Calculated properties

A Hf atom (bonded to 5 O at 2.01 to 2.43 Å and 2 N at 2.12 to 2.50 Å; bonded to the added N; 2.6 Å into the amorphous HfO2 from the electrode's outer plane) at interstitial N (2.2 Å into the amorphous HfO2 from the electrode's outer plane) in a stack of TiN(001)/amorphous HfO2/TiN(001) was studied in LAK ΔSCF on r2SCAN geometries (remark: atoms' shifts narrowly missed their lab check; one small model of the interface; the stack has a lower, rebuilt form; includes a wider rearrangement of the stack; the oxide's binding energies are probably too high), where its ΔBE (Hf 4f, Fermi-referenced solid minus vacuum-referenced HfF4 gas) equals -8.56 eV. Within r2SCAN ΔSCF, a Hf atom (bonded to 5 O at 2.05 to 2.27 Å and 1 H at 2.22 Å; bonded to the added H; 2.0 Å into the orthorhombic Hf0.5Zr0.5O2 from the electrode's outer plane that the polarization points towards) at interstitial H (1.4 Å outside the electrode's outer plane that the polarization points towards) in a stack of orthorhombic Hf0.5Zr0.5O2 film between (001)-oriented tungsten electrodes (remark: atoms' shifts narrowly missed their lab check; one small model of the interface; a final state screened by an electron from the metal, up to 1 eV under the poorly screened one; the oxide's binding energies are probably too high) is found to have a ΔBE (Hf 4f, Fermi-referenced solid minus vacuum-referenced HfF4 gas) of -9.45 eV. A Hf atom (bonded to 5 O at 2.08 to 2.18 Å and 1 W at 3.15 Å; 4.3 Å from the defect's centre; 3.0 Å into the monoclinic HfO2(010) from the electrode's outer plane) at N on O's site (1.5 Å outside the electrode's outer plane) in a stack of W(110)/m-HfO2(010)/W(110) MIM stack was studied in PBEsol ΔSCF on r2SCAN geometries (remark: atoms' shifts narrowly missed their lab check; one small model of the interface; atoms move off their sites; a final state screened by an electron from the metal, up to 1 eV under the poorly screened one; the oxide's binding energies are probably too high), where its ΔBE (Hf 4f, Fermi-referenced solid minus vacuum-referenced HfF4 gas) equals -8.77 eV.